GLLB-SC gives GaYInScN4 (P2/m, monoclinic) (ε = +1.6% along [100], all other strain components zero) a calculated smallest direct gap of 0.877 eV.